Calculated properties

r²SCAN+rVV10 run on C4H8MoNO3S2 in P21 finished: E above hull = 185 meV/atom, crystal binding energy relative to isolated atoms = 4.49 eV/atom, ρ = 2.13 g cm⁻³
r²SCAN+U run on Cl6 K2 Li1 Ni1 in R-3m, No. 166 finished: enthalpy of formation = -1.57 eV/atom
r²SCAN+rVV10 run on Al1 Ir1 Sr2 in R3m, No. 160 finished: C11 = 72.5 GPa, C12 = 44.2 GPa, C13 = 11.5 GPa, C33 = 35.0 GPa, C44 = 4.7 GPa, C14 = 1.9 GPa
DFT-r2SCAN run on B4 Cd3 O12 Zn3 in R3, No. 146 finished: Cd 4d electron count per atom (filled states) = 9.9, occupied Cd 4d band center relative to the valence band maximum = -6.57 eV, Zn 3d electron count per atom (filled states) = 9.9, occupied Zn 3d band center relative to the valence band maximum = -4.28 eV, B 2p electron count per atom (filled states) = 1.0, occupied B 2p band center relative to the valence band maximum = -4.61 eV
DFT-r2SCAN run on Ba2Ag2Al in C2/c finished: average net Bader charge per Ba atom = 1.12 e, average net Bader charge per Ag atom = -1.03 e, average net Bader charge per Al atom = -0.17 e
r²SCAN shifted to the HSE06 gap + spin-orbit coupling run on Na5AmO6 in C2/m finished: energy at which direct absorption first reaches 1 per micrometre = 4.43 eV, theoretical E_onset − E_g = 0.74 eV, energy at which direct absorption first reaches 10 per micrometre = 4.80 eV, direct contribution to the absorption coefficient at 589 nm = 0.00 per μm, ideal solar conversion efficiency of a 0.5 micron thick PV cell without phonon-assisted absorption = 0.1 %
DFT-r2SCAN run on Na2UGeO6 in P42/m finished: electron DOS mass m_de = 38 m_0, effective DOS N_c (T = 300 K) = 5.8e+21 cm⁻³, energy separation between the two lowest conduction bands = 0.00 eV, effective mass of holes = 5.4 m_0, valence band DOS mass = 10 m_0, valence-band effective DOS at 300 K = 8.4e+20 cm⁻³
DFT-r2SCAN run on Rh2PtGe4 in C2/m finished: free-carrier plasma frequency = 4.24 eV, root-mean-square Fermi velocity = 5.82 ×10⁵ m/s, electrical resistivity times electron MFP = 16.9 ×10⁻¹⁶ Ω m², ħω_p,min = 3.04 eV, maximum Drude plasma frequency = 5.14 eV, resistivity–mean free path product along the best axis = 12.1 ×10⁻¹⁶ Ω m²
DFT-r2SCAN run on Cu3 Li1 S4 Ti1 in P-43m, No. 215 finished: Cu 3d electron count per atom (filled states) = 9.7, occupied Cu 3d band center relative to the valence band maximum = -2.05 eV, Ti 3d electron count per atom (filled states) = 2.9, occupied Ti 3d band center relative to the valence band maximum = -3.01 eV, S 3p electron count per atom (filled states) = 4.9, occupied S 3p band center relative to the valence band maximum = -3.74 eV
DFT-r2SCAN run on Sc3 Zr1 in P2_1/m, No. 11 finished: atomic volume = 24.5 Å3/atom
r²SCAN+rVV10 run on As1 Cl6 K2 Tl1 in R3, No. 146 finished: E above hull = 48 meV/atom, crystal binding energy relative to isolated atoms = 2.99 eV/atom, ρ = 3.11 g cm⁻³, energy of formation including the spin-orbit interaction = -1.464 eV/atom
DFT-r2SCAN run on V2ReSi in Ama2 finished: bulk resistivity times mean free path along the axis where the product is largest = 12.4 ×10⁻¹⁶ Ω m²